ScGe3O6H3 (R3m), at 6 GPa | r2SCAN meta-GGA | relative change in volume ΔV/V0 -15.24 %
V8Co (I4/mmm) | DFT (PBEsol) | mean atomic volume 12.5 A^3/atom
Rh₃Co₅ (I4̄m2), on the lattice of Rh3Ir5 | DFT (PBEsol) | calculated band gap 0.00 eV
PdPt₃Si₄ (Cm) | r2SCAN meta-GGA | mean atomic volume 15.0 A^3/atom